{"compound": "an O vacancy near the interface of amorphous Al2O3 on ZnO(11-20)", "system": "5.6 Å into the ZnO from interface 2, at a site bonded to 4 Zn", "method": "HISS", "remark": "one site in one model; shallow levels aren't counted", "stable charge with the Fermi level at the VBM of ZnO [e]": 2, "stable charge with the Fermi level at the CBM of ZnO [e]": 0.00}